When Cs$_{2}$ZnSnTe$_{4}$ (space group I$\bar{4}$2m) is calculated with r2SCAN+rVV10, the mass density is 5.31 g/cc, the energy relative to competing phases is -6 meV per atom and the atomisation energy per atom is 2.89 eV atom⁻¹. We ran r2SCAN on NaPaO3 (space group Pm-3m) and found that its mass density is 6.18 g/cc, its energy relative to competing phases is 95 meV per atom and its atomisation energy per atom is 6.42 eV atom⁻¹.